DFT results

cubic niobium(III) nitride (NbN) (space group Fm-3m, No. 225) (on the lattice of ZrN) was studied in DFT-PBEsol, where its mean distance to the nearest neighbour equals 2.272 Å and its mean distance from the Nb site to its 6 nearest neighbours equals 2.272 Å.
Within DFT-PBEsol, cubic HfIn3N4 (space group Pm-3m, No. 221) (on the lattice of HfTi3N4) is found to have a mean distance to the nearest neighbour of 2.149 Å and a mean distance from the In site to its 6 nearest neighbours of 2.149 Å.
Within DFT-PBEsol, cubic Zr4CoIr3Sb4 (space group P-43m, No. 215) (on the lattice of Ti4CoIr3Sb4) is found to have a mean distance to the nearest neighbour of 2.577 Å and a mean distance from the Zr site to its 10 nearest neighbours of 2.858 Å.
orthorhombic ordered PbTi0.5Hf0.5O3 (space group Amm2, No. 38) was studied in DFT-PBEsol, where its mean distance to the nearest neighbour equals 2.041 Å, its lattice constant a equals 4.029 Å and its lattice constant b equals 8.003 Å.
6H-SiC (space group P63mc) (+2.4% biaxial strain in the (11-20) plane, other dimensions held) was studied in DFT-PBEsol, where its mean distance to the nearest neighbour equals 1.907 Å, its shortest distance from Si to its first shell of neighbours equals 1.906 Å and its longest distance from Si to its first shell of neighbours equals 1.935 Å.
Within DFT-PBE, B2 AlIr (space group Pm-3m, No. 221) (on the lattice of AlCu) is found to have a mean distance to the nearest neighbour of 2.589 Å and a mean distance from the Ir site to its 8 nearest neighbours of 2.589 Å.
Within DFT-r2SCAN, hexagonal Hf2Ti2AlN3 (space group P6_3/mmc, No. 194) (+2% biaxial strain in the (0001) plane, other dimensions held) is found to have a mean distance to the nearest neighbour of 2.278 Å, a shortest distance from Hf to its first shell of neighbours of 2.214 Å and a longest distance from Hf to its first shell of neighbours of 2.283 Å.
Within DFT-PBE, W2Ag (space group Fmmm) (+1.5% uniaxial strain along [100], other dimensions held) is found to have a mean distance to the nearest neighbour of 2.736 Å, a shortest distance from W to its first shell of neighbours of 2.733 Å and a longest distance from W to its first shell of neighbours of 3.280 Å.
cinnabar mercury(II) telluride (space group P3_121, No. 152) (on the lattice of CdTe) was studied in DFT-PBEsol, where its mean distance to the nearest neighbour equals 2.745 Å and its mean distance from the Hg site to its 4 nearest neighbours equals 2.930 Å.
Within DFT-PBE, tetragonal Ba2HfReO6 (space group P4/mmm, No. 123) (+2.25% shear strain between [110] and [001]) is found to have a mean distance to the nearest neighbour of 2.219 Å, a shortest distance from O to its first shell of neighbours of 2.053 Å and a longest distance from O to its first shell of neighbours of 2.122 Å.
sellaite (magnesium difluoride) was studied in PBE+D3(BJ) (remark: doubtful), where its mean distance to the nearest neighbour equals 1.997 Å and its mean distance from the Mg site to its 2 nearest neighbours equals 1.997 Å.
Within DFT-PBEsol, monoclinic La4O3Se3 (space group P2/m, No. 10) (on the lattice of La4O3S3) is found to have a mean distance to the nearest neighbour of 2.546 Å and a mean distance from the Se site to its first shell of neighbours of 2.900 Å.